GaN (P63mc) with In on 6.25% of the Ga sites (2.7×10²¹ cm⁻³), periodic array of neutral dopants, at the undoped r2SCAN lattice, no spin-orbit coupling by LAK on r2SCAN geometries (remark: not checked against measurements) => dopant-induced energy shift of the lowest-lying state split from the valence-band edge -0.407 eV, spectral weight of the lowest sublevel of the split valence band edge 8 %, shift of the second-lowest VBM sublevel (doped − undoped) 0.073 eV, weight of the second-lowest split VBM level in the spectral function 89 %